Computed values

* CdZnGe2O6 (space group R3): SevenNet-l3i5 (machine-learned potential) bulk modulus 110 GPa
* Ta₂LiAgO₆ (space group Cmmm, no. 65): DFT (PBE) bulk modulus 158 GPa
* diamond-cubic germanium: Tersoff (force field) bulk modulus 76 GPa [measured: bulk modulus = 77.2 GPa]
* Mg₂CaSb₂ (space group P3̄m1, no. 164): DFT (PBEsol) bulk modulus 43 GPa
* CsTe₂Se₆ (space group R3̄m, no. 166): MACE-MPA-0 (machine-learned potential) bulk modulus 18 GPa
* Ta₃HfCN₃ (space group Amm2, no. 38): PET-OMat-S (machine-learned potential) bulk modulus 296 GPa
* In₃P₂Sb (space group I4̄m2, no. 119): MACE-MPA-0 (machine-learned potential) bulk modulus 56 GPa
* Al₃Ga₄As₇ (space group R3m, no. 160): PET-OMat-S (machine-learned potential) bulk modulus 63 GPa
* AlAgRuNb (space group F4̄3m, no. 216): PET-OMAD-S (machine-learned potential) bulk modulus 176 GPa
* Ag (space group Fm-3m): GFN1-xTB (tight binding) bulk modulus 113 GPa [measured: bulk modulus = 101 GPa]
* MnMg₅Se₂Te₄ (space group Cm, no. 8): MACE-MPA-0 (machine-learned potential) bulk modulus 38 GPa
* wurtzite Si₀.₅Ge₀.₅: PET-MAD-S 1.6 (machine-learned potential) bulk modulus 80 GPa